Simulation summary

rhombohedral InPt$_3$Sc$_4$ (space group R-3m) / GGA-PBEsol / ΔH$_f$ -1.02 eV per atom
Cs₂SiF₆ (space group Fm3̄m, no. 225), keeping the Cs₂RuF₆ lattice / r²SCAN / m$_e$* 0.52 m₀
monoclinic C$_5$H$_5$I$_3$GaN (space group P2$_1$/c) / rVV10 / m$_e$* 4.65 m₀
rhombohedral Al$_2$In$_3$P$_5$ (space group R3m) / r2SCAN-L / onset of the high-absorption region (α ≥ 10/μm) 2.664 eV / optical reflectivity at a wavelength of 589 nm 30.76 % / refractive index at 589 nm 3.481 / 589 nm extinction coefficient 0.168 / refractive index at 193 nm 1.277 / 193 nm extinction coefficient 2.633
monoclinic MoVTi$_2$C$_4$ (space group C2/m) / GGA-PBEsol / frequency of the lowest Γ-point optical mode (negative values denote imaginary frequencies) 182.7 cm-1
tetragonal Pd$_5$Pt$_2$Fe$_2$Mn (space group P4mm) / GGA-PBEsol (remark: doubtful) / near-Fermi-level density of states (DOS, window half-width ≈ 0.2 eV) 1.022 states/eV per atom / spin polarisation near the Fermi level -27.16 %
monoclinic rubidium hydrogen selenide (RbHSe) (space group P2$_1$/m) / BEEF-vdW (remark: without LO-TO splitting) / ω$_{max}$(Γ) 2297 cm-1
tetragonal Y$_8$AsP$_3$Sb$_4$ (space group I4/mmm) / HSE (remark: doubtful: it includes the strain energy of another functional's geometry) / ΔH$_f$ -1.53 eV per atom
tetragonal americium dioxide (AmO$_2$) (space group P4$_2$/mnm) / WC / magnetization M 1.67 μ_B/atom
rhombohedral Ga$_5$In$_3$P$_6$As$_2$ (space group R3m) / PET-OMAD-S (machine-learned potential) (remark: without LO-TO splitting) / ω$_{max}$(Γ) 356 cm-1
argyrodite Li$_6$PO$_5$Cl / BEEF-vdW / m$_e$* 0.59 m₀
rhombohedral MgCd$_3$Se$_4$ (space group R3m) / SCAN / direction-averaged hole mass m$_h$ (harmonic mean) 0.301 m₀
monoclinic Sn$_2$MgPbSeS$_3$ (space group Cm), lattice fixed to that of PbCdSn$_2$SeS$_3$ / HSE / calculated E$_g$^dir 1.304 eV
La2Ir3PdSi4 (space group P-4m2) / HSEsol / near-Fermi-level density of states (DOS, window half-width ≈ 0.2 eV) 0.480 states/eV per atom
tetragonal Pd$_4$Ge (space group P4/nbm), lattice fixed to that of Au$_4$Ge / GGA-PBEsol / optical reflectivity at a wavelength of 589 nm 57.21 % / refractive index at 589 nm 2.503 / 589 nm extinction coefficient 3.336 / refractive index at 193 nm 1.051 / 193 nm extinction coefficient 1.561
Au2Al2C3 (space group R3m) / PET-OMat-S (machine-learned potential) / ΔH$_f$ 0.78 eV per atom